Mo4 Ti1(0001) in R3̄m, 9.1 Å thin film | optB86b-vdW | work function Φ 4.13 eV
C1 Sc2 in P3̄m1, Pb_Sc defect, 1 of 18 replaced | TM (remark: doubtful: it includes the strain energy of another functional's geometry) | substitution energy 1.59 eV
Hf2ZrNbN4 in R-3m, (11-20) surface, 6.3 Å film | HSE | work function Φ 2.91 eV
Al1 Ga2 P1 Sb2 in P1 | GGA-PBEsol | a 4.177 Å | unit-cell parameter b 8.352 Å | c-axis lattice parameter 9.297 Å
Cl6 In1 Rb1 Sn1(112̄0) in P312, 14.1 Å thin film | r²SCAN | mean nearest-neighbour distance 2.577 Å | film thickness (nucleus to nucleus) 13.11 Å | separation of the closest pair of atoms 2.359 Å
SbSeCl in R-3m, sheet, 3 layers | rVV10 (remark: doubtful) | ionization potential (IP) 6.48 eV
Hf3 Mg3 Zr1(0001) in P6₃/m, 7.4 Å thin film | GGA-PBEsol | mean density of states in a window of roughly ±0.2 eV centred on E_F 0.962 states/eV per atom
Ge2 Nb3 in P4/mbm, neutral Ge_Nb defect (6-fold site), 30-atom supercell, Ge-rich conditions | r²SCAN+rVV10 (remark: doubtful: it includes the strain energy of another functional's geometry) | defect formation energy 1.97 eV
Cd2 Rb2 S1 Se2(110) in C2/m, 4.1 Å thin film | HSE | mean nearest-neighbour distance 2.661 Å | film thickness (nucleus to nucleus) 2.804 Å | separation of the closest pair of atoms 2.363 Å
Cs2 Po5(001) in C2/m, 5.3 Å thin film | vdW-DF-C09 | electron affinity 2.50 eV
Al5 Mo1 in R3̄c, Fe_Al defect (next to 9 Al and 3 Mo), dopant: Fe, 3.33% | r²SCAN | mean density of states in a window of roughly ±0.4 eV centred on E_F 0.221 states/eV per atom | spin polarisation near the Fermi level -14.47 % | cell spin magnetic moment 2.807 Bohr magnetons | maximum site-projected spin moment 2.561 Bohr magnetons
Cu2 S4 Sn1 Zn1 in I4̄2m | HSE | calculated widest DOS gap near the Fermi level E_F 1.210 eV | calculated HOMO-LUMO gap 1.210 eV